{"formula": "LaYAgCu", "sg": "P4mm", "case": "(110) surface plane, film thickness 10.0 Å", "xc": "DFT-r2SCAN", "work function Φ [eV]": 3.0}